With GGA-PBEsol, we obtain for In5AlP3As3 (P3m1) (+5.4% shear strain between [11-20] and [1-100]) a nearest-neighbor distance averaged over all atoms of 2.527 Å, a shortest P–X distance (X in the first shell) of 2.538 Å and a longest center-to-vertex distance in the P coordination polyhedron of 2.574 Å.

With GGA-PBEsol, we obtain for NiCu (P-6m2) (-3% biaxial strain in the (0001) plane, other dimensions held) (remark: doubtful) a nearest-neighbor distance averaged over all atoms of 2.400 Å, a shortest Cu–X distance (X in the first shell) of 2.400 Å and a longest center-to-vertex distance in the Cu coordination polyhedron of 2.512 Å.

With GGA-PBEsol, we obtain for C2CrMo (P4/mmm, no. 123) (on the lattice of CrTaC2) a nearest-neighbor distance averaged over all atoms of 2.147 Å and a mean distance d_avg of the 6 nearest atoms from the Mo site of 2.156 Å.

With GGA-PBEsol, we obtain for O4SiSn (P21, no. 4) (-1.5% biaxial strain in the (010) plane, other dimensions held) a nearest-neighbor distance averaged over all atoms of 1.744 Å, a shortest Si–X distance (X in the first shell) of 1.623 Å and a longest center-to-vertex distance in the Si coordination polyhedron of 1.643 Å.

With GGA-PBEsol, we obtain for an ultrathin sheet of S4SeSn4Te3 (+1% biaxial strain in its plane) a nearest-neighbor distance averaged over all atoms of 2.698 Å, a thickness d from the bottommost to the topmost atom of 3.270 Å, a shortest Se–X distance (X in the first shell) of 2.698 Å and a longest center-to-vertex distance in the Se coordination polyhedron of 2.698 Å.

With rev-vdW-DF2, we obtain for Mo3Te8W (Pmm2, no. 25) (+4.5% shear strain between [010] and [001]) a nearest-neighbor distance averaged over all atoms of 2.728 Å, a shortest Te–X distance (X in the first shell) of 2.726 Å and a longest center-to-vertex distance in the Te coordination polyhedron of 2.738 Å.

With GGA-PBEsol, we obtain for NbO5Ta (P21/m, no. 11) (+0.75% shear strain between [001] and [010]) a nearest-neighbor distance averaged over all atoms of 1.888 Å, a shortest O–X distance (X in the first shell) of 1.799 Å and a longest center-to-vertex distance in the O coordination polyhedron of 2.194 Å.

With GGA-PBEsol, we obtain for InSb2Tl (P4/mmm, no. 123) (on the lattice of TlInBi2) a nearest-neighbor distance averaged over all atoms of 3.143 Å and a mean distance d_avg of the 14 nearest atoms from the Sb site of 3.604 Å.

With DFT-LDA, we obtain for an ultrathin sheet of S5Se3Sn4 (-1% uniaxial strain in its plane, at right angles to a shortest lattice vector) a nearest-neighbor distance averaged over all atoms of 2.575 Å, a thickness d from the bottommost to the topmost atom of 3.070 Å, a shortest Sn–X distance (X in the first shell) of 2.541 Å, a longest center-to-vertex distance in the Sn coordination polyhedron of 2.663 Å and a transverse in-plane strain ε_trans of 0.261 %.

Calculations on Ge2Ir3PtSi2 (Amm2, no. 38) (on the lattice of PtNi3Ge2Si2) with GGA-PBE yield a nearest-neighbor distance averaged over all atoms of 2.376 Å and a mean first-shell distance at the Ir site of 2.591 Å.

With r²SCAN, we obtain for HfO6Sr2Ti (Amm2, no. 38) (+2.4% uniaxial strain along [100], other dimensions held) a nearest-neighbor distance averaged over all atoms of 2.103 Å, a shortest Sr–X distance (X in the first shell) of 2.714 Å and a longest center-to-vertex distance in the Sr coordination polyhedron of 3.028 Å.

Calculations on TaVS5 (Amm2) (on the lattice of TaNbS5) with GGA-PBEsol yield a nearest-neighbor distance averaged over all atoms of 2.332 Å and a mean distance d_avg of the 6 nearest atoms from the V site of 2.371 Å.